Simulation summary

We ran r²SCAN and HSE06 on Ba(O2)3 [C2/c] and found that its maximum polar-mode LO frequency ω$_{LO}$ is 1254 1/cm.
We ran r²SCAN and r²SCAN+rVV10 on CaMgP$_{2}$Se$_{6}$ [R3] and found that its maximum polar-mode LO frequency ω$_{LO}$ is 484 1/cm.
We ran r²SCAN on Li$_{6}$O$_{7}$Si$_{2}$ [P$\bar{4}$2$_{1}$m] and found that its maximum polar-mode LO frequency ω$_{LO}$ is 1073 1/cm.
We ran r²SCAN on CuKS$_{3}$Zr [Cmcm] and found that its maximum polar-mode LO frequency ω$_{LO}$ is 336 1/cm.
We ran r²SCAN on LaHfF7 [P21] and found that its maximum polar-mode LO frequency ω$_{LO}$ is 632 1/cm.
We ran r²SCAN on O$_{2}$Sr [C2/c] and found that its maximum polar-mode LO frequency ω$_{LO}$ is 414 1/cm.
When RhRuF6 [R-3] is calculated with r²SCAN and HSE06, the maximum polar-mode LO frequency ω$_{LO}$ is 631 1/cm.
When GaO$_{3}$Rh [R$\bar{3}$] is calculated with r²SCAN, the maximum polar-mode LO frequency ω$_{LO}$ is 673 1/cm.
When LaO$_{12}$Sb$_{5}$ [R$\bar{3}$m] is calculated with r²SCAN, the maximum polar-mode LO frequency ω$_{LO}$ is 812 1/cm.
When Ca2Co3O8 [P-1] is calculated with r²SCAN+U and HSE06, the maximum polar-mode LO frequency ω$_{LO}$ is 745 1/cm.
When NiO$_{6}$PtY$_{2}$ [P2$_{1}$/c] is calculated with r²SCAN+U and HSE06, the maximum polar-mode LO frequency ω$_{LO}$ is 686 1/cm.
When O$_{2}$RbYb [R$\bar{3}$m] is calculated with r²SCAN and HSE06, the maximum polar-mode LO frequency ω$_{LO}$ is 509 1/cm.
When IrSe$_{2}$ [Pnma] is calculated with r²SCAN, the maximum polar-mode LO frequency ω$_{LO}$ is 283 1/cm.
When Ag$_{2}$GeMgSe$_{4}$ [I$\bar{4}$] is calculated with r²SCAN and r²SCAN+rVV10, the maximum polar-mode LO frequency ω$_{LO}$ is 306 1/cm.
When In$_{2}$O$_{6}$W [P4$_{2}$/mnm] is calculated with r²SCAN, the maximum polar-mode LO frequency ω$_{LO}$ is 762 1/cm.
We ran r²SCAN on GeIn$_{2}$N$_{4}$Zn [I$\bar{4}$2m] and found that its maximum polar-mode LO frequency ω$_{LO}$ is 715 1/cm.
When F$_{12}$NiTa$_{2}$ [P$\bar{1}$] is calculated with r²SCAN+U+rVV10 and HSE06, the maximum polar-mode LO frequency ω$_{LO}$ is 744 1/cm.
We ran r²SCAN and r²SCAN+rVV10 on Cu2HgI4 [P-42m] and found that its maximum polar-mode LO frequency ω$_{LO}$ is 144 1/cm.
When LaMoO4Br [Pc] is calculated with r²SCAN, the maximum polar-mode LO frequency ω$_{LO}$ is 988 1/cm.
When yttrium gold telluride (YAuTe2) [Cm] is calculated with r²SCAN and r²SCAN+rVV10, the maximum polar-mode LO frequency ω$_{LO}$ is 189 1/cm.
When NiSc2SnO6 [R3] is calculated with r²SCAN+U and HSE06, the maximum polar-mode LO frequency ω$_{LO}$ is 713 1/cm.
When Ca4LaO(BO3)3 [Cm] is calculated with r²SCAN, the maximum polar-mode LO frequency ω$_{LO}$ is 1354 1/cm.
When MgSO4 [Pnma] is calculated with r²SCAN, the maximum polar-mode LO frequency ω$_{LO}$ is 1290 1/cm.
We ran r²SCAN and HSE06 on CdCr$_{2}$Se$_{4}$ spinel and found that its maximum polar-mode LO frequency ω$_{LO}$ is 287 1/cm.